MoSeTe in R3m; SevenNet-0+D3(BJ) (machine-learned potential); modulus of rigidity (Hill average): 18.53 GPa; polycrystalline Young's modulus (Hill): 49.78 GPa; C11: 115.4 GPa; C12: 68.01 GPa; C13: 21.36 GPa; C33: 65.75 GPa
Ru, (101̄0) facet, 9.3 Å thick layer; PBEsol; electron work function: 4.85 eV [measured: work function 4.6 eV (single crystal, (10-10) face, recommended from several methods)]
NbWTi2O8 in Pm, F substituting for O (site 7 of 8), 12.5% F; PBEsol; lattice parameter a: 4.830 Å; cell parameter along the b axis: 2.869 Å; length of lattice vector c: 9.637 Å; ⟨d⟩ from the doped site to its 3 NNs: 2.148 Å; ΔV_atom/V_atom: 2.164 %
K2PtCl6-type Rb₂TiCl₆, (111) facet, 17.7 Å thick layer; PBE; surface energy γ: 0.06 J/m^2
SiCO₄ in C222₁, Al substituting for C, site fraction 1/4; PBEsol; theoretical largest spacing between adjacent energy levels near the Fermi level: 6.233 eV; theoretical energy of the lowest unoccupied state relative to the highest occupied state: 0.000 eV
Mg₂ZnO₃ in Immm, neutral Zn antisite on the Mg site, biaxially strained by +1.5% in the (001) plane ({110} in cubic notation), cell of 30 atoms, elemental reference states; MACE-MPA-0 (machine-learned potential); defect formation enthalpy ΔHf: 2.80 eV
Sc₂In, (101̄0)-oriented film, slab thickness of about 9 Å; PBEsol; electron work function: 3.77 eV
Pt3NiSi4 in Cmc21; PBE (remark: doubtful: it includes the strain energy of another functional's geometry); E_form: -0.62 eV/atom